Computed values

With TASK on r2SCAN+rVV10 geometries, we obtain for HfS2 (P-3m1) with P on 5.56% of the S sites (1.7×10²¹ cm⁻³) (bulk layered crystal, periodic array of neutral dopants, at the undoped r2SCAN+rVV10 lattice, no spin-orbit coupling) (remark: not checked against measurements) a mean energy of the minority-spin P p level in the valence band (above the valence band edge) of -0.360 eV, a bottom of the minority-spin P p level in the valence band (above the valence band edge) of -0.82 eV, a top of the minority-spin P p level in the valence band (above the valence band edge) of 0.18 eV, a filling of the minority-spin P p level in the valence band of 64 % and a share on P of the minority-spin P p level in the valence band of 31 %.